Calculated properties

According to r2SCAN meta-GGA, Zn2V3 (space group #139) has a G-modulus of 67 GPa and a Young's modulus of 169 GPa.

According to r2SCAN meta-GGA, ScCa5O6 (space group #12) has a volume of 13.2 Å^3/atom.

According to r2SCAN, with independent particles, SnAs (space group #221) has a k (film, λ = 193 nm) of 2.32, a refractive index n of the film at 193 nm of 0.66 and a thickness for OD 3 at 193 nm of 50 nm.

At the r2SCAN+rVV10, from the Fermi surface level, InSb4Te7 (space group #164) shows a direction-averaged plasma frequency of 1.44 eV.

At the r2SCAN+D4 level, Sb8Se3 (space group R-3m) shows a net magnetization of 0.00 μ_B/atom.

At the r2SCAN meta-GGA level, HfNiF6 (space group #148) shows a G-modulus of 27 GPa and a Young's modulus of 51 GPa.

According to Boltzmann equation in r2SCAN, with Ga's mass set to 27, GaSiO3 (space group #162) (temperature: 300, mass of: Ga, mass: 27.0) has a directionally averaged κ_L at room temperature from the r2SCAN phonon BTE with one element's mass altered of 37.32 W/m·K, a lattice thermal conductivity along the most conductive direction at room temperature (BTE, r2SCAN, atomic mass of one element changed) of 40.14 W/m·K, a minimum over directions of the lattice thermal conductivity κ_l at room temperature from r2SCAN Boltzmann transport with mass substitution on one element of 31.68 W/m·K, a lattice thermal conductivity anisotropy κ_max/κ_min at room temperature with one element's mass changed (BTE, r2SCAN) of 1.27, an isotopically pure average lattice thermal conductivity at room temperature (r2SCAN, BTE, one element's mass changed) of 37.61 W/m·K and a mean relative phonon linewidth at room temperature (BTE, r2SCAN, one element's mass changed) of 0.88 %.

At the r2SCAN+U level, CrNaO2 (space group #194) shows a Λ_50 (r2SCAN+U phonon BTE, 300 K) of 29.5 nm and a relative weight of four-phonon processes in the scattering of heat-conducting phonons at room temperature (r2SCAN+U Boltzmann transport) of 6.0 %.

According to r2SCAN+U, double perovskite ReCoCa2O6 has a calculated lowest direct bandgap of 0.18 eV.

At the Boltzmann equation in the hybrid HSE06 level, ordered Ga0.2Al0.8Sb (space group #44) (temperature: 300) shows an average lattice thermal conductivity at room temperature from the Boltzmann transport equation (HSE06) of 38.72 W/m·K, a κ_L along the lowest-κ direction at room temperature (HSE06, BTE) of 33.51 W/m·K, a HSE06 Boltzmann-transport lattice thermal conductivity anisotropy (highest/lowest direction) at room temperature of 1.32, a mean relative phonon linewidth at room temperature (BTE, HSE06) of 0.29 % and a coherence (tunnelling) conductivity normalised to total κ_L at room temperature (HSE06 + BTE) of 0.45 %.

According to r2SCAN+U+rVV10, Mn2Na3Cl8 (space group #2) has a calculated density of 2.58 g/cc, an energy above the lowest-energy combination of other phases of 16 meV per atom and a total density of states (TDOS) at E_F of 0.34 per eV per atom.

At the r2SCAN meta-GGA level, Si2CN4 (space group #41) shows a net magnetization of 0.00 μ_B/atom.

According to r2SCAN+rVV10, Rh2Mg (space group #62) has a volume of 14.4 Å^3/atom.

At the r2SCAN meta-GGA level, CuLuAs2 (space group #129) shows a ΔH_f of -0.85 eV/atom.

At the HSE06 hybrid DFT level, ZrSrP2 (space group #166) shows a calculated electronic band gap of 0.00 eV.

At the G0W0 with the Wannier-Mott model (from r2SCAN) level, BeHg2Te3 (space group #36) (remark: with the binding by the Wannier-Mott model) shows a calculated optical bandgap at the G0W0/BSE level of 1.34 eV and a lowest direct excitonic transition energy from G₀W₀ and the Bethe–Salpeter equation of 1.34 eV.

According to r2SCAN+U, zircon VGdO4 (element: V) has a principal component of the electric field gradient at the vanadium nucleus of -4.17 10²¹ V/m², an asymmetry parameter of the electric field gradient at the vanadium site of 0.00, a ⁵¹V quadrupolar coupling constant of 5.25 MHz and a highest nuclear quadrupole resonance frequency of ⁵¹V of 1.12 MHz.

At the r2SCAN+rVV10 level, the (11-1) surface of K2Sb4S7 (space group C2/c) shows an E_surf of 0.35 J/m^2.

According to HSE06 hybrid DFT, AlInZnS4 (space group #82) has a calculated lowest direct bandgap of 3.29 eV and a calculated band-gap energy (incl. SOC) of 3.27 eV.

At the G0W0 from PBEsol level, Sn4LiS8 (space group #166) (start: PBEsol) shows a Z(E_F) from PBEsol-based G0W0 of 0.646, a quasiparticle band narrowing at the Fermi energy (G₀W₀ on top of PBEsol) of -10 % and a PBEsol+G0W0 occupied QP bandwidth of 1.20 eV.

At the r2SCAN+rVV10, averaged at 300 K level, TlCsSiS3 (space group #12) shows a mean hole effective mass m_h* of 1.58 m0.

According to G0W0 from r2SCAN, with spin-orbit coupling where it matters, at 300 K, Ga2GeSe (space group #122) has a G0W0 hole density-of-states effective mass of 0.89 m0.

At the r2SCAN meta-GGA level, orthorhombic NiTiSi shows a bulk modulus K of 187 GPa.

According to r2SCAN meta-GGA, Ir2NiYSi2 (space group #74) has a calculated density of 10.76 g/cc, an energy above the lowest-energy combination of other phases of 24 meV per atom, a cohesive energy of 6.37 eV/atom and a total density of states (TDOS) at E_F of 0.31 per eV per atom.

According to r2SCAN meta-GGA, Pt6FeTa (space group #123) has a calculated density of 19.20 g/cc, an energy above the lowest-energy combination of other phases of 62 meV per atom, a cohesive energy of 6.33 eV/atom and a total density of states (TDOS) at E_F of 0.44 per eV per atom.

At the r2SCAN+U level, Nb2NiTe2O10 (space group #2) shows a calculated density of 5.73 g/cc and an energy above the lowest-energy combination of other phases of 10 meV per atom.

At the r2SCAN+rVV10 level, Sc4BiTe3 (space group #139) shows a volume of 25.6 Å^3/atom.

At the r2SCAN+rVV10 level, Ni2Ti4As3 (space group #11) shows a G-modulus of 77 GPa and a Young's modulus of 201 GPa.

According to phonons alone in r2SCAN, at 300 K, Al3ZnMg2 (space group #194) has an electronic mean free path ℓ at room temperature calculated with r²SCAN of 10.0 nm.

According to HSEsol, Al2GeTe (space group #122) has a volume of 26.2 Å^3/atom.

At the r2SCAN+rVV10 level, HgNa2S2 (space group #14) shows a volume of 24.0 Å^3/atom.

At the HSE06 hybrid DFT level, Ga4ZnAs4S (space group #160) shows a calculated lowest direct bandgap of 1.35 eV, a calculated band-gap energy (incl. SOC) of 1.23 eV, a calculated density of 5.00 g/cc and an energy above the lowest-energy combination of other phases of 21 meV per atom.